Calculated properties

Compound & Case & Functional & Remark & ⁶⁷Zn Fermi contact coupling constant [MHz] & Principal ⁶⁷Zn HFCC (smallest in magnitude) [MHz] & Intermediate-magnitude principal value of the ⁶⁷Zn hyperfine tensor [MHz] & Largest-magnitude ⁶⁷Zn A-tensor principal component [MHz] \\
\hline
amorphous InGaZnO4 quenched at 3 K/ps & Zn atom (neighbours O at 1.95, 2.01, 2.06, 2.09 and 2.13 Å; nearest metal Ga at 2.97 Å; 4.4 Å from the defect) at interstitial H (charge 0; as H on metal; nearest metals Zn at 1.7 Å, Ga at 2.1 Å, Zn at 2.8 Å, Ga at 3.2 Å and In at 3.4 Å) & r²SCAN & a learned potential made the glass; the isotropic part lacks core polarization; this form is never the stable one in HSE06 & -1.5 & 0.6 & -2.3 & -2.7 \\
amorphous InGaZnO_x (In/Ga/Zn molar ratio 5/1/6) & Zn atom (neighbours O at 1.88, 1.89 and 1.89 Å; nearest metal In at 3.08 Å; 2.48 Å from the defect) at an O vacancy (charge +1; the missing O was bonded to 1 In and 3 Zn; nearest metals In at 2.0 Å, Zn at 2.4 Å, Zn at 2.5 Å, Zn at 2.7 Å and Zn at 3.7 Å) & r²SCAN & not checked against measurements; a learned potential made the glass; the isotropic part lacks core polarization; this form is never the stable one in HSE06 & -10.0 & -6.9 & -10.6 & -12.4 \\
amorphous In-Ga-Zn oxide (In:Ga:Zn = 1:3:6) & Zn atom (neighbours O at 1.93, 1.98, 2.02 and 2.19 Å; H at 1.80 Å; nearest metal Zn at 2.85 Å; 1.8 Å from the defect) at interstitial H (charge 0; as H on metal; nearest metals Zn at 1.8 Å, Zn at 1.8 Å, Ga at 2.4 Å, Ga at 2.7 Å and Zn at 3.0 Å) & r²SCAN & a learned potential made the glass; the structure isn't a minimum in HSE06; the isotropic part lacks core polarization; this form is never the stable one in HSE06 & -34.6 & -21.6 & -38.2 & -43.9 \\
amorphous InGaZnO_x (In/Ga/Zn molar ratio 1/1/2) & Zn atom (neighbours O at 1.95, 1.98, 2.04 and 2.05 Å; nearest metal Zn at 2.91 Å; 2.74 Å from the defect) at interstitial H (charge 0; as H on metal; nearest metals Zn at 1.8 Å, Zn at 2.4 Å, Zn at 2.4 Å, Zn at 2.7 Å and Zn at 3.1 Å) & r²SCAN & a learned potential made the glass; the isotropic part lacks core polarization; this form is never the stable one in HSE06 & -7.8 & -7.5 & -7.7 & -8.0 \\
amorphous Ga-Zn oxide (Ga:Zn = 1:1) & Zn atom (neighbours O at 1.88, 1.97 and 2.03 Å; nearest metal Ga at 2.74 Å; 1.54 Å from the defect) at an O vacancy (charge +1; the missing O was bonded to 2 Ga and 1 Zn; nearest metals Zn at 1.5 Å, Ga at 1.8 Å, Ga at 3.0 Å, Ga at 3.1 Å and Ga at 3.3 Å) & HSE06 on r2SCAN geometries & not checked against measurements; a learned potential made the glass; the isotropic part lacks core polarization; this form is never the stable one in HSE06 & 170 & 161 & 163 & 187 \\
amorphous ternary oxide containing gallium and zinc in a mole ratio of 2 to 1 & Zn atom (neighbours O at 1.91, 1.93, 1.94 and 2.03 Å; nearest metal Zn at 2.91 Å; 4.03 Å from the defect) at interstitial H (charge 0; as H on metal; nearest metals Zn at 1.7 Å, Zn at 1.8 Å, Zn at 2.1 Å, Ga at 3.3 Å and Ga at 3.5 Å) & HSE06 on r2SCAN geometries & a learned potential made the glass; the isotropic part lacks core polarization; this form is never the stable one in HSE06 & -11.9 & -9.9 & -11.9 & -14.0 \\
amorphous ternary oxide containing gallium and zinc in a mole ratio of 1 to 5 & Zn atom (neighbours O at 1.89 and 1.97 Å; H at 1.58 Å; nearest metal Zn at 3.16 Å; 1.58 Å from the defect) at an O vacancy holding one H (charge 0; as H on metal; the missing O was bonded to 1 Ga and 3 Zn; nearest metals Ga at 1.7 Å, Zn at 2.1 Å, Zn at 2.1 Å, Zn at 2.5 Å and Ga at 3.2 Å) & HSE06 on r2SCAN geometries & not checked against measurements; a learned potential made the glass; the isotropic part lacks core polarization; this form is never the stable one in HSE06 & -7.9 & -1.6 & -10.6 & -11.6 \\
amorphous ternary oxide containing gallium and zinc in a mole ratio of 1 to 2 & Zn atom (neighbours O at 1.91, 1.91 and 2.10 Å; nearest metal Zn at 2.77 Å; 2.08 Å from the defect) with the most spin in its sphere at an O vacancy (charge +1; the missing O was bonded to 4 Zn; nearest metals Zn at 1.8 Å, Zn at 2.0 Å, Zn at 2.1 Å, Ga at 2.9 Å and Zn at 3.0 Å) & HSE06 on r2SCAN geometries & not checked against measurements; a learned potential made the glass; the isotropic part lacks core polarization; this form is never the stable one in HSE06 & 194 & 184 & 187 & 212 \\
amorphous ternary oxide containing indium and zinc in a mole ratio of 1 to 2 & Zn atom (neighbours O at 1.90, 1.90, 2.00 and 2.05 Å; nearest metal Zn at 2.54 Å; 3.83 Å from the defect) at interstitial H (charge 0; as H on metal; nearest metals Zn at 2.2 Å, In at 2.5 Å, In at 2.6 Å, In at 2.9 Å and Zn at 3.0 Å) & r²SCAN & a learned potential made the glass; the structure isn't a minimum in HSE06; the isotropic part lacks core polarization; this form is never the stable one in HSE06 & 7.2 & 6.1 & 6.4 & 9.0 \\
amorphous In-Ga-Zn oxide (In:Ga:Zn = 1:3:2) & Zn atom (neighbours O at 1.87, 1.91 and 2.07 Å; nearest metal In at 2.93 Å; 2.19 Å from the defect) at an O vacancy (charge +1; the missing O was bonded to 2 In, 1 Ga and 1 Zn; nearest metals In at 2.1 Å, Zn at 2.2 Å, In at 2.4 Å, Ga at 3.0 Å and Zn at 3.1 Å) & r²SCAN & not checked against measurements; a learned potential made the glass; the isotropic part lacks core polarization; this form is never the stable one in HSE06 & 178 & 170 & 172 & 193 \\
amorphous ternary oxide containing indium and zinc in a mole ratio of 1 to 3 & Zn atom (neighbours O at 2.01, 2.02, 2.02 and 2.11 Å; H at 1.80 Å; nearest metal Zn at 2.77 Å; 1.8 Å from the defect) at interstitial H (charge 0; as H on metal; nearest metals Zn at 1.8 Å, Zn at 1.8 Å, Zn at 2.4 Å, Zn at 3.0 Å and Zn at 3.1 Å) & HSE06 on r2SCAN geometries & a learned potential made the glass; the structure isn't a minimum in HSE06; the isotropic part lacks core polarization; this form is never the stable one in HSE06 & -16.5 & -2.3 & -19.9 & -27.3 \\